[DFT (PBEsol)] AcLaS4 (010) [Cm], 5.2 Å thick film: γ_surf = 0.5 J/m²